* wurtzite InN, substitutional Ge impurity at the In site: r²SCAN with HSE06 band edges + a hydrogenic model with r²SCAN's band mass (remark: an unsure finite-size correction; this method missed its lab check) (+1/0) level relative to the valence band maximum 0.67 eV, (+1/0) level's depth below the conduction band minimum 0.01 eV
* monoclinic hafnium zirconium oxide HfZrO$_{4}$ (space group Pc), substitutional Fe impurity at the Hf site, ordered alloy, ground-state structure in each charge state: DD-r²SCAN (remark: not checked against measurements) (-1/-2) level relative to the valence band maximum 3.93 eV, pressure coefficient of ε(-1/-2) − E$_{V}$ 28 meV/GPa, pressure dependence of the (-1/-2) level depth below E$_{C}$, d(E$_{C}$ − E$_{T}$)/dP -15 meV/GPa
* single N-for-O substitution in an amorphous oxide with cation composition In:Ga:Zn = 2:1:3, O site with Ga–O = 1.78 Å and Zn–O = 1.88, 1.97 Å before defect formation: r2SCAN (remark: a learned potential made the glass; not checked against measurements, and a related check on crystals missed; one site in one model) (+1/-1) level relative to the valence band maximum 0.97 eV
* cubic dysprosium oxide Dy$_{2}$O$_{3}$ (space group Ia$\bar{3}$), substitutional Si impurity at the O site: r²SCAN with HSE06 band edges (remark: an unsure finite-size correction; a charge may not be stable; the host's gap may be too narrow; 4f levels left out) (+6/+5) level relative to the valence band maximum 2.05 eV, (+6/+5) level's depth below the conduction band minimum 3.40 eV
* beta-SiC, substitutional As impurity at the C site: r²SCAN with HSE06 band edges + a hydrogenic model with r²SCAN's band mass (remark: this method missed its lab check) (+1/0) level relative to the valence band maximum 2.19 eV, (+1/0) level's depth below the conduction band minimum 0.04 eV [experimental value: SiC (4H, P63mc): defect level below the conduction band = 127 meV (for As, donor, cubic site)]
* diamond cubic Si (space group Fd-3m), In on Si's site next to a vacancy of Si, net spin 0 μB at charge +1 and 1 μB at charge 0: r2SCAN (remark: it has rearranged away from the named sites; this method missed its lab check) (+1/0) level relative to the valence band maximum 0.18 eV, (+1/0) level's depth below the conduction band minimum 0.60 eV
* N_S + N_S (top–bottom nearest neighbors) in WS$_{2}$ (2H, free-standing monolayer): HSE06 (remark: such values missed their lab check) (0/-1) level relative to the valence band maximum 1.47 eV, (0/-1) level's depth below the conduction band minimum 0.90 eV, ε(0/-1) − E$_{vac}$ -4.65 eV, (-1/-2) level relative to the valence band maximum 2.14 eV, (-1/-2) level's depth below the conduction band minimum 0.22 eV, ε(-1/-2) − E$_{vac}$ -3.97 eV
* B-Nb$_{2}$O$_{5}$ (space group C2/c), substitutional In impurity at the Nb site: DD-RSH-CAM (0/-1) level relative to the valence band maximum 1.24 eV, (0/-1) level's depth below the conduction band minimum 3.72 eV, (-1/-2) level relative to the valence band maximum 2.12 eV, (-1/-2) level's depth below the conduction band minimum 2.85 eV
* 3R-MoS2 (space group R3m), Ge on Mo's site: HSE06 (0/-1) level relative to the valence band maximum 0.19 eV, (0/-1) level's depth below the conduction band minimum 1.15 eV, (-1/-2) level relative to the valence band maximum 0.64 eV, (-1/-2) level's depth below the conduction band minimum 0.70 eV
* β-Ga$_{2}$O$_{3}$ (space group C2/m), substitutional Pt impurity at the Ga site, 4i Wyckoff site, 6 O neighbours, mean distance 2.00 Å: HSE06 (remark: spin-orbit coupling matters here, and is left out; less sure for a partly filled d or f shell; a charge may not be stable; a lower state may be missing; the carriers may be the host's own; the host's gap may be too narrow) (+2/+1) level relative to the valence band maximum 0.10 eV, (+2/+1) level's depth below the conduction band minimum 4.12 eV
* polar orthorhombic ZrO$_{2}$, substitutional B impurity at the Zr site: DD-RSH-CAM (remark: this method missed its lab check) (+2/+1) level relative to the valence band maximum 1.69 eV, (+2/+1) level's depth below the conduction band minimum 4.78 eV, (+1/-1) level relative to the valence band maximum 1.90 eV, (+1/-1) level's depth below the conduction band minimum 4.57 eV
* beta-Si$_{3}$N$_{4}$ (space group P6$_{3}$/m), O interstitial: G0W0@r²SCAN + r²SCAN relaxation energies (remark: a lower state may be missing; the host's gap may be too narrow; not converged with the cell's size; not checked against measurements) (0/-1) level relative to the valence band maximum 3.00 eV, (-1/-2) level relative to the valence band maximum 2.91 eV
* bixbyite In$_{2}$O$_{3}$ (space group Ia$\bar{3}$), substitutional B impurity at the O site: HSE06 + a hydrogenic model with r²SCAN's band mass (remark: the host's gap may be too narrow) (+3/+2) level relative to the valence band maximum 2.38 eV, (+3/+2) level's depth below the conduction band minimum 0.23 eV, (+2/+1) level relative to the valence band maximum 2.51 eV, (+2/+1) level's depth below the conduction band minimum 0.10 eV, (+1/0) level relative to the valence band maximum 2.58 eV, (+1/0) level's depth below the conduction band minimum 0.03 eV
* Pt_Mo point defect in suspended monolayer 2H-MoTe$_{2}$: r²SCAN+rVV10 (remark: such values missed their lab check) (+2/+1) level relative to the valence band maximum -0.34 eV, (+2/+1) level's depth below the conduction band minimum 1.51 eV, ε(+2/+1) − E$_{vac}$ -5.41 eV, (+1/0) level relative to the valence band maximum 0.22 eV, (+1/0) level's depth below the conduction band minimum 0.95 eV, ε(+1/0) − E$_{vac}$ -4.85 eV
* zinc blende GaAs (space group F$\bar{4}$3m), As vacancy, N↑ − N↓ equivalent to 0 μB at q = +1 and 1 μB at q = 0: HSE06 (remark: one charge is never the lowest (negative U)) (+1/0) level relative to the valence band maximum 0.91 eV, (+1/0) level's depth below the conduction band minimum 0.44 eV
* intralayer H interstitial in free-standing monolayer 2H-WSe$_{2}$: r²SCAN+rVV10 (remark: such values missed their lab check) (+1/0) level relative to the valence band maximum 1.10 eV, (+1/0) level's depth below the conduction band minimum 0.60 eV, ε(+1/0) − E$_{vac}$ -4.24 eV, (0/-1) level relative to the valence band maximum 1.91 eV, (0/-1) level's depth below the conduction band minimum -0.21 eV, ε(0/-1) − E$_{vac}$ -3.43 eV
* substitutional N on the O site in amorphous Ga-Zn-O (Ga:Zn = 1:5), at the oxygen site bound to gallium at 1.80 and 1.82 Å and to zinc at 1.96 Å before defect formation: r2SCAN (remark: a learned potential made the glass; not checked against measurements, and a related check on crystals missed; one site in one model; includes a lasting rearrangement of the glass) (+1/-1) level relative to the valence band maximum 0.46 eV
* single Se atom adsorbed on free-standing puckered SnSe monolayer: dielectric-dependent range-separated hybrid r²SCAN (remark: such values missed their lab check) (+2/0) level relative to the valence band maximum 0.13 eV, (+2/0) level's depth below the conduction band minimum 2.06 eV, ε(+2/0) − E$_{vac}$ -4.96 eV, (0/-2) level relative to the valence band maximum 1.38 eV, (0/-2) level's depth below the conduction band minimum 0.81 eV, ε(0/-2) − E$_{vac}$ -3.70 eV
* interstitial metal atom, Ca, in a-SiN:H with hydrogen concentration of 20 at.%, lowest-energy site per supercell, averaged over supercells: r2SCAN (remark: not checked against measurements; the glass is a bond-switching model; the guest binds to a flaw of the glass in some cells; a charge between them is left out, as it didn't stay on the guest) (+2/0) level relative to the valence band maximum 1.68 eV
* Ge-I, substitutional Cr impurity: r²SCAN with HSE06 band edges (remark: an unsure finite-size correction; spin-orbit coupling matters here, and is left out; less sure for a partly filled d or f shell; this method missed its lab check) (0/-1) level relative to the valence band maximum 0.35 eV, (0/-1) level's depth below the conduction band minimum 0.41 eV [experimental value: Ge (Fd-3m): defect level above the valence band = 0.12 eV (for Cr, 300 K, acceptor), defect level above the valence band = 0.048 eV (single crystal, for Cr, substitutional, acceptor, 0/-, Poole-Frenkel corrected, DLTS)]
* sinoite (Si$_{2}$ON$_{2}$), substitutional vanadium impurity at the Si site: HSE06 (remark: less sure for a partly filled d or f shell; the carriers may be the host's own; a charge may not be stable; the host's gap may be too narrow; this method missed its lab check) (-1/-2) level relative to the valence band maximum 6.28 eV, (-1/-2) level's depth below the conduction band minimum 0.31 eV
* InAl7N8 (space group Cm), Gd on In's site, an ordered alloy: DD-RSH-CAM (remark: 4f levels left out) (+1/0) level relative to the valence band maximum 0.96 eV, (+1/0) level's depth below the conduction band minimum 4.27 eV
* zinc blende InP (space group F$\bar{4}$3m), substitutional Ge impurity at the P site: r²SCAN+rVV10 with HSE06 band edges (remark: this method missed its lab check) (0/-1) level relative to the valence band maximum 0.24 eV, (0/-1) level's depth below the conduction band minimum 1.17 eV [experimental value: InP (F-43m): defect level above the valence band = 210 meV (for Ge, acceptor, P site); InP (zincblende, F-43m): defect level above the valence band = 210 meV (for Ge, deep acceptor)]
* wurtzite AlN (space group P6$_{3}$mc), substitutional Si impurity at the Al site: HSE06 + a hydrogenic model with r²SCAN's band mass (remark: the host's gap may be too narrow; this method missed its lab check) (+1/0) level relative to the valence band maximum 5.53 eV, (+1/0) level's depth below the conduction band minimum 0.06 eV [experimental value: AlN (P63mc): defect level below the conduction band = 60 meV (for Si, donor), defect level below the conduction band = 250 meV, or 0.25 eV (for Si, donor, activation energy)]
* tetragonal TiBaO$_{3}$ (space group P4mm), substitutional Y impurity at the Ba site: DD-RSH-CAM (remark: the perfect host is probably unstable at 0 K; this method missed its lab check) (+1/0) level relative to the valence band maximum 3.65 eV, (+1/0) level's depth below the conduction band minimum 0.70 eV
* m-HfO$_{2}$, substitutional Pd impurity at the Hf site, N↑ − N↓ equivalent to 1 μB at q = -3 and 0 μB at q = -4: DD-r²SCAN (remark: it has rearranged away from the named sites) (-3/-4) level relative to the valence band maximum 5.44 eV, (-3/-4) level's depth below the conduction band minimum 1.14 eV
* α-quartz SiO2 (space group P3221), Hg on Si's site, net spin 0 μB at charge 0 and 1 μB at charge -1, in a metastable form at charge -1: r2SCAN (remark: this method missed its lab check) (0/-1) level relative to the valence band maximum 1.88 eV, (0/-1) level's depth below the conduction band minimum 4.73 eV
* wurtzite CdSe (space group P63mc), interstitial Na: DD-RSH-CAM + a hydrogenic model with r²SCAN's band mass (remark: a lower state may be missing; spin-orbit coupling matters here, and is left out; this method missed its lab check) (+1/0) level relative to the valence band maximum 2.09 eV, (+1/0) level's depth below the conduction band minimum 0.02 eV
* wurtzite CdS, substitutional Hf impurity at the Cd site: r²SCAN+rVV10 with HSE06 band edges + a hydrogenic model with r²SCAN's band mass (remark: spin-orbit coupling matters here, and is left out; not converged with the cell's size; less sure for a partly filled d or f shell) (+2/+1) level relative to the valence band maximum 2.11 eV, (+2/+1) level's depth below the conduction band minimum 0.12 eV, (+1/0) level relative to the valence band maximum 2.20 eV, (+1/0) level's depth below the conduction band minimum 0.03 eV
* ceria (CeO2) (space group Fm-3m), interstitial Ta: HSE06 (remark: a lower state may be missing; spin-orbit coupling matters here, and is left out; less sure for a partly filled d or f shell; r2SCAN misplaces the host's 4f levels; an unsure finite-size correction; the host's gap may be too narrow; this method missed its lab check) (+5/+3) level relative to the valence band maximum 2.47 eV, (+5/+3) level's depth below the conduction band minimum 1.16 eV
* C (space group Fd-3m), Ir on C's site, in its lowest form at each charge: DD-r²SCAN (+1/0) level relative to the valence band maximum 3.28 eV, pressure coefficient of ε(+1/0) − E$_{V}$ 4 meV/GPa, pressure dependence of the (+1/0) level depth below E$_{C}$, d(E$_{C}$ − E$_{T}$)/dP 2 meV/GPa
* wurtzite GaN (space group P6$_{3}$mc), Ga vacancy next to a substitutional B impurity at the Ga site, N↑ − N↓ equivalent to 2 μB at q = +1 and 3 μB at q = 0: r2SCAN (remark: the same atoms are lower as another defect; may be a broken-symmetry spin state; the spin is unsure; this method missed its lab check) (+1/0) level relative to the valence band maximum 0.11 eV, (+1/0) level's depth below the conduction band minimum 2.25 eV